Q: What does B3LYP-D3(BJ) saddle energies with OrbMol vibrations in Eyring rates give for HF with added CF₃CO₂H (10000 Pa, 120 °C) (remark: the pressure is the additive's, beside 1,000 Pa of HF)?
A: The ratio of additive-assisted to total nitride etch rate is 1, the log10 nitride ER (nm/min) is 0.18 and the log (base 10) of the selectivity factor for nitride is 8.67.